According to rev-vdW-DF2//r2SCAN+rVV10, the reaction Sc(CH3COO)3* → Sc vacancy + Sc(CH3COO)3(g) at a top Sc atom (originally bonded to 5 F) on ScF3(100) at its fivefold site (1.62 nm² cell) (remark: not checked against measurements; a state may be metastable; includes a rearrangement of the surface; the vacancy's form may be peculiar to r2SCAN+rVV10) has a desorption energy of the etch product of 5.09 eV.

According to rev-vdW-DF2//r2SCAN+rVV10, the reaction La(CF3COO)3* → La vacancy + La(CF3COO)3(g) at a top La atom (originally bonded to 8 Cl) on LaCl3(10-10) (1.96 nm² cell) (remark: not checked against measurements) has a desorption energy of the etch product of 4.56 eV.

According to ωB97M-V//r2SCAN+rVV10, the reaction SnH2* + 2 F* → Sn vacancy + SnH2F2(g) at a top Sn atom (originally bonded to 6 F) on SnF4(001) (1.65 nm² cell) (remark: not checked against measurements; a state may be metastable) has a desorption energy of the etch product of 4.19 eV.

At the ωB97M-V//r2SCAN+rVV10 level, the reaction AlCl3* → Al vacancy + AlCl3(g) at a top Al atom (originally bonded to 6 F) on six-coordinate site of α-AlF3(01-12) (1.92 nm² cell) (remark: not checked against measurements; a state may be metastable) shows a desorption energy of the etch product of 3.79 eV.

At the r2SCAN+rVV10 level, the reaction Zr(CH3COO)3* + F* → Zr vacancy + ZrF(CH3COO)3(g) at a top Zr atom (originally bonded to 6 F; already out on the surface, 6.4 Å from its lattice site) on fluorinated m-ZrO2(-111) with 18.0 F/nm² (in a rebuilt form of the surface, 1.33 nm² cell) (remark: not checked against measurements; includes a rearrangement of the surface; the surface has many rebuilt forms, and lower ones may exist; the surface is metastable, as it has a lower form) shows a desorption energy of the etch product of 4.32 eV.

According to HSE06-D3(BJ)//r2SCAN+rVV10, the reaction Ga(NMe2)2* + F* → Ga vacancy + GaF(NMe2)2(g) at a top Ga atom (originally bonded to 6 F) on GaF3(01-12) (6-fold coordinated site) (2.01 nm² cell) (remark: not checked against measurements; a state may be metastable) has a desorption energy of the etch product of 4.13 eV.

At the RPBE//r2SCAN+rVV10 level, the reaction Al(NH2)3* → Al vacancy + Al(NH2)3(g) at a top Al atom (originally bonded to 3 F and 3 O) on fluorinated (0001)-oriented alpha-phase Al2O3, fluorine areal density 10.2×10¹⁴ cm⁻² (in a rebuilt form of the surface, 1.37 nm² cell) (remark: not checked against measurements; the surface has many rebuilt forms, and lower ones may exist) shows a desorption energy of the etch product of 4.38 eV.

According to HSE06-D3(BJ)//r2SCAN+rVV10, the reaction CdBr* + F* → Cd vacancy + CdFBr(g) at a top Cd atom (originally bonded to 7 F) on CdF2(111) surface (1.50 nm² cell) (remark: not checked against measurements) has a desorption energy of the etch product of 4.24 eV.

At the ωB97M-V//r2SCAN+rVV10 level, the reaction Mg(OiPr)2* + 2 H* (on O) → Mg vacancy holding 2 H + Mg(OiPr)2(g) at a top Mg atom (originally bonded to 5 O) on bare MgO(100) (1.41 nm² cell) (remark: not checked against measurements; a state may be metastable) shows a desorption energy of the etch product of 4.11 eV.

At the r2SCAN+rVV10 level, the reaction YH* + 2 F* → Y vacancy + YHF2(g) at a top Y atom (originally bonded to 3 O and 3 F) on fluorinated Y2O3(111) surface of the bixbyite phase at a F coverage of 3.1 nm⁻² (1.94 nm² cell) (remark: not checked against measurements) shows a desorption energy of the etch product of 8.66 eV.